Calculated properties

[optB86b-vdW on r2SCAN geometries] Zr in P63/mmc, K migration by the vacancy mechanism, on Zr's site, paired with a vacancy of Zr (remark: the same calculation in r2SCAN missed its lab check on differences between solutes): Q with thermal equilibrium vacancies = 2.52 eV, Q at fixed vacancy concentration = 0.35 eV
[RPBE on r2SCAN geometries] NV₂ in P3̄1m, tantalum diffusion via vacancies, at a V lattice site with a paired V vacancy, rich limits bounded by the pure elements or by spontaneously forming vacancies, no competing compounds included (remark: the same calculation in r2SCAN missed its lab check; diffusion in real samples may be far faster): activation energy of diffusion with equilibrium vacancies, V-rich = 4.96 eV, activation energy of diffusion with equilibrium vacancies, N-rich = 3.69 eV
[RPBE on r2SCAN geometries] NNb in P6̄m2, palladium diffusion via vacancies, Nb-substitutional, in a pair with V_Nb, rich limits at Δμi = 0 or zero vacancy formation energy, whichever is reached first, without other compounds (remark: the same calculation in r2SCAN missed its lab check; diffusion in real samples may be far faster): activation energy of diffusion with equilibrium vacancies, Nb-rich = 4.98 eV, activation energy of diffusion with equilibrium vacancies, N-rich = 3.08 eV
[PBEsol on r2SCAN geometries] AlSc in Pm3̄m, rhenium diffusion via vacancies, solute Re substituted for Sc plus an Sc vacancy as the starting pair, whose minimum-energy configuration has Re on the Al site, rich conditions bounded by the pure elements or by vacancies forming spontaneously, ignoring competing phases (remark: the same calculation in r2SCAN missed its lab check; diffusion in real samples may be far faster): activation energy of diffusion with equilibrium vacancies, Sc-rich = 2.49 eV, activation energy of diffusion with equilibrium vacancies, Al-rich = 1.56 eV
[optB86b-vdW on r2SCAN geometries] CW in P6̄m2, indium diffusion via vacancies, W-substitutional, in a pair with V_W, rich limits at Δμi = 0 or zero vacancy formation energy, whichever is reached first, without other compounds (remark: the same calculation in r2SCAN missed its lab check; diffusion in real samples may be far faster): activation energy of diffusion with equilibrium vacancies, W-rich = 9.80 eV, activation energy of diffusion with equilibrium vacancies, C-rich = 9.31 eV
[optB86b-vdW on r2SCAN geometries] RuTi in Pm3̄m, manganese diffusion via vacancies, Ti-substitutional, in a pair with V_Ti, rich limits at Δμi = 0 or zero vacancy formation energy, whichever is reached first, without other compounds (remark: the same calculation in r2SCAN missed its lab check; may not be converged with the cell's size; an upper bound; a lower path may be missing; diffusion in real samples may be far faster): activation energy of diffusion with equilibrium vacancies, Ru-rich = 4.72 eV, activation energy of diffusion with equilibrium vacancies, Ti-rich = 6.25 eV
[optB86b-vdW on r2SCAN geometries] CMo in P6̄m2, chromium diffusion via vacancies, Mo-substitutional, in a pair with V_Mo, rich limits at Δμi = 0 or zero vacancy formation energy, whichever is reached first, without other compounds (remark: the same calculation in r2SCAN missed its lab check; diffusion in real samples may be far faster): activation energy of diffusion with equilibrium vacancies, Mo-rich = 9.12 eV, activation energy of diffusion with equilibrium vacancies, C-rich = 8.67 eV
[r2SCAN] ZrB2 in P6/mmm, Re migration by the vacancy mechanism, on Zr's site, paired with a vacancy of Zr, rich limits set by the pure elements or spontaneous vacancies, ignoring other compounds (remark: this method missed its lab check; may not be converged with the cell's size; diffusion in real samples may be far faster): activation energy of diffusion with equilibrium vacancies, Zr-rich = 10.10 eV, activation energy of diffusion with equilibrium vacancies, B-rich = 6.90 eV
[PBEsol on r2SCAN geometries] Al₂Au in Fm3̄m, copper diffusion via vacancies, Al-substitutional, in a pair with V_Al, rich limits at Δμi = 0 or zero vacancy formation energy, whichever is reached first, without other compounds (remark: the same calculation in r2SCAN missed its lab check; an upper bound; diffusion in real samples may be far faster): activation energy of diffusion with equilibrium vacancies, Au-rich = 2.15 eV, activation energy of diffusion with equilibrium vacancies, Al-rich = 2.83 eV
[optB86b-vdW on r2SCAN geometries] NiSi₂ in Fm3̄m, lanthanum diffusion via vacancies, Si-substitutional, in a pair with V_Si, rich limits at Δμi = 0 or zero vacancy formation energy, whichever is reached first, without other compounds (remark: the same calculation in r2SCAN missed its lab check; an upper bound; diffusion in real samples may be far faster): activation energy of diffusion with equilibrium vacancies, Ni-rich = -0.88 eV, activation energy of diffusion with equilibrium vacancies, Si-rich = -0.39 eV
[r2SCAN] HfC in Fm-3m, Rh migration by the vacancy mechanism, on Hf's site, paired with a vacancy of Hf, rich limits set by the pure elements or spontaneous vacancies, ignoring other compounds (remark: this method missed its lab check; a lower path may be missing; diffusion in real samples may be far faster): activation energy of diffusion with equilibrium vacancies, Hf-rich = 11.71 eV, activation energy of diffusion with equilibrium vacancies, C-rich = 10.27 eV
[r2SCAN] Ni2Al3 in P-3m1, Cr migration by the vacancy mechanism, on Ni's site, paired with a vacancy of Ni, rich limits set by the pure elements or spontaneous vacancies, ignoring other compounds (remark: this method missed its lab check; an upper bound; diffusion in real samples may be far faster): activation energy of diffusion with equilibrium vacancies, Ni-rich = 4.43 eV, activation energy of diffusion with equilibrium vacancies, Al-rich = 2.83 eV